{"formula": "tetragonal Cd2GeTe4", "sg": "I-42m", "xc": "TASK", "remark": "doubtful", "hole mass (harmonic mean over directions) [m_e]": 0.403}
{"formula": "tetragonal scheelite LuNbO4", "case": "+0.8% biaxial strain in the (001) plane", "xc": "GGA-PBEsol", "hole mass (harmonic mean over directions) [m_e]": 1.973, "energy relative to the unstrained cell [meV/atom]": 1.486, "mean in-plane stress, positive in tension [GPa]": 2.803}
{"formula": "cubic SrMgYTaO6", "sg": "F-43m", "xc": "SCAN+rVV10", "hole mass (harmonic mean over directions) [m_e]": 1.134}
{"formula": "vacancy-ordered double perovskite Rb2SeBr6", "sg": "Fm-3m", "xc": "GGA-PBEsol", "remark": "doubtful", "hole mass (harmonic mean over directions) [m_e]": 0.992}